Q: What does rSCAN give for Ag2Ni3Sn2 in C2/m (+1.5% uniaxial strain along [010])?
A: The mean atomic volume is 17 Å³/atom.